Computed values

| crystal | symmetry | case | measured | functional | result |
|---|---|---|---|---|---|
| LuV(BO3)2 | #148 | temperature: 300, grain: 50 | - | Boltzmann equation in PET-OMat, on a structure that the potential relaxed and DFT didn't | phonon ⟨Γ/ω⟩ at 300 K (MLIP, BTE) 1.44 %; κC/(κP + κC) at 300 K (phonon BTE, ML potential) 4.13 %; four-phonon scattering fraction for heat-carrying phonons at 300 K (BTE, MLIP) 3.8 %; cutoff MFP giving half of the total lattice thermal conductivity at 300 K by the BTE with a machine-learned force field 50.8 nm |
| Cu2NiGeO4 | C2/m | - | - | HSE06 | computed direct gap Eg^dir 2.51 eV; mass per unit volume 6.14 g/cm^3; formation energy with respect to competing phases -1 meV atom⁻¹ |
| HfGeO4 | Cmcm | - | - | r²SCANh | computed direct gap Eg^dir 4.89 eV; mass per unit volume 6.77 g/cm^3; formation energy with respect to competing phases 160 meV atom⁻¹ |
| BeSc2S4 | #227 | - | - | G0W0 from r²SCAN | computed lowest direct energy gap at the G0W0 level including spin–orbit interaction 1.97 eV; computed difference between the direct and fundamental band gaps (G0W0+SOC) 0.00 eV |
| K2HfTe2Cl | #194 | - | - | r²SCAN+rVV10, for the best-conducting or the mean polarisation | photon energy for an interband contribution of 1 to the imaginary permittivity (light polarized along the best-conducting direction or polarization-averaged) 0.42 eV; lowest plasmon resonance energy (max-conductivity or avg. polarization) 1.24 eV |
| zinc-blende ZnS | F-43m | - | band gap 3.6 eV (β, 0 K) | DD-RSH-CAM with spin-orbit coupling | computed band gap Eg 3.95 eV |
| La2NiSe2S2 | #139 | - | - | r2SCAN | magnetic energy difference ΔE = E_other − EFM (lowest-energy other order) -136.5 meV per magnetic atom |
| C54-TiSi2 | - | - | - | r2SCAN | total magnetic moment per atom 0.00 μB/atom |